Calculated properties

Compound; Symmetry; System; Functional; Remark; Result
beta-Ga2O3; C2/m, #12; substitutional Be on the Ga site complexed with substitutional Zn on the Ga site; PBE0; the host may rearrange around Be_Ga–Zn_Ga(+1); binding energy (positive if they attract) (Be_Ga(0) + Zn_Ga(+1) → Be_Ga–Zn_Ga(+1)) 0.62 eV
gittinsite (CaZrSi2O7); -; Ca-on-Zr antisite; HSE06; -; "transition level above valence band (-1/-2) 1.52 eV; transition level below conduction band (-1/-2) 5.07 eV"
ZnRhF5; C2/c; Zn on Rh's site; r2SCAN with HSE06 band edges; further charges may be stable; emission width at 300 K (electron capture at charge 0) 0.59 eV
CaMg5As4; P-3m1; (10-10) surface, ending in half a plane of Mg2As2 over half a plane of Mg2As2 and CaMg, from the bulk band edges; HSE06; -; electron affinity 3.6 eV
zinc-blende CdTe; -; Si–vacancy pair moving on the Cd sublattice, q=0; r²SCAN; -; "migration barrier (in all three dimensions) 1.93 eV; top of the highest hop in which the guest moves 1.93 eV"
bixbyite In2O3; Ia-3; Mo on In's site next to a vacancy of In; r²SCAN; the host may rearrange around Mo_In–v_In(+3); binding energy (positive if they attract) (Mo_In(+3) + v_In(0) → Mo_In–v_In(+3)) 1.26 eV
In4AsP3; Amm2; -; r2SCAN+rVV10; -; "nearest neighbours (In–P) 2.55 Å; nearest neighbours (In–As) 2.60 Å"
ordered CuAlSe1.5S0.5(001) surface; C2, #5; Se termination above Al, from the bulk band edges; r²SCAN; -; ionization potential 5.4 eV